{"formula": "Si: silicon with 2 P added and 3 Si removed, in charge state +1, structure f32047", "xc": "PBEsol", "energy relative to the starting structure [eV]": -0.40}
{"formula": "HfO2: polar orthorhombic HfO2 with 1 C, 1 Ti and 1 H added, and 1 Hf removed, in charge state +1, structure 538b18", "xc": "r2SCAN", "energy relative to the starting structure [eV]": -2.51}